Calculated properties

At the r2SCAN+rVV10 level, an unsupported (0001) nanosheet of 7 cation layers taken from the wurtzite polymorph of ZnO (P6_3mc) (2×2 cell, with 2 × (OH⁻ added on the positive face and H⁺ added on the negative face), doped with 2 N for O and 1 O vacancy per 36 Å² cell, dopants in the middle layers) (remark: not checked against measurements) shows a mean bond-vector displacement upon doping in cation plane 1, counted from the positive polarization face of 0.01 angstrom, a mean bond-vector displacement upon doping in cation plane 2, counted from the positive polarization face of 0.01 angstrom, a mean bond-vector displacement upon doping in cation plane 3, counted from the positive polarization face of 0.03 angstrom, a mean bond-vector displacement upon doping in cation plane 4, counted from the positive polarization face of 0.74 angstrom, a mean bond-vector displacement upon doping in cation plane 5, counted from the positive polarization face of 0.33 angstrom and a mean bond-vector displacement upon doping in cation plane 6, counted from the positive polarization face of 0.05 angstrom.